* H-passivated Si(100)-2×1 surface made up of H–Si–Si–H dimers, band of the Si-Cl stretch of Cl bonded to Si (mixed with the Si-Si stretch of Si bonded to three Cl and Si; one mode per cell) at the reacting site after the step Si-H* + SiCl4 → Si-SiCl3* + HCl, 1.2 nm² cell: rev-vdW-DF2 (remark: the product may have lower forms) average interatomic distance in the bonds that stretch 2.070 angstrom
* HfO₂(1̄11) (monoclinic, hydroxylated, terminal OH 2.3/nm², bridging OH 2.3/nm²), band of the O-H stretch of weakly hydrogen-bonded OH bonded to Hf (the higher in wavenumber of 2 such; one mode per cell) at the reacting site after the step O-H* + HfI4 → O-HfI3* + HI, 1.3 nm² cell: PBEsol (remark: the product may have lower forms) average interatomic distance in the bonds that stretch 0.975 angstrom